r2SCAN+rVV10 run on wz-MgO with 1 Zn in place of Mg in 16 formula units, stress-free, space group Amm2 (remark: not checked against measurements; the wurtzite cell's phonons weren't tested) finished: mean distance between magnesium and its coordinating neighbours = 2.032 Å, effective co-ordination number of magnesium = 4.9, mean distance between zinc and its coordinating neighbours = 2.054 Å, effective co-ordination number of zinc = 4.9